O hopping along O-Si⁴⁺-O in amorphous SiO2, model E (around 14: Si-O-Si 117° and 120°) at -5.0% strain by r2SCAN (VASP, on a learned potential's structure) → E_m 1.20 eV